DFT results

r²SCAN predicts that Sr$_{2}$ScRh$_{4}$Sb$_{3}$ (No. 115) has a CIE 1976 lightness of 72, a colour parameter a* of 2, a yellowness (b*) of -1 and a C* (CIELAB color) of 2. r²SCAN predicts that Sc$_{3}$GeN (No. 221) has a CIE 1976 lightness of 63, a colour parameter a* of 6, a yellowness (b*) of -6 and a C* (CIELAB color) of 8. r²SCAN gives YZr$_{2}$ (No. 63) a CIE 1976 lightness of 81, a colour parameter a* of 1, a yellowness (b*) of 1 and a C* (CIELAB color) of 2. r²SCAN gives BaAu$_{11}$Al (No. 12) a CIE 1976 lightness of 83, a colour parameter a* of 1, a yellowness (b*) of 11 and a C* (CIELAB color) of 11. r²SCAN gives Pd8Al2Sb (C2/m) a CIE 1976 lightness of 80, a colour parameter a* of 0.00, a yellowness (b*) of 6 and a C* (CIELAB color) of 6. r²SCAN predicts that YTi$_{2}$Ni$_{9}$ (No. 123) has a CIE 1976 lightness of 84, a colour parameter a* of 0.00, a yellowness (b*) of 0.00 and a C* (CIELAB color) of 0.00. r²SCAN gives SrCaZn$_{2}$Si$_{2}$ (No. 164) a CIE 1976 lightness of 78, a colour parameter a* of -5, a yellowness (b*) of 13 and a C* (CIELAB color) of 14. r²SCAN predicts that MgPd2Bi (P4/mmm) has a CIE 1976 lightness of 83, a colour parameter a* of 0.00, a yellowness (b*) of 7 and a C* (CIELAB color) of 7.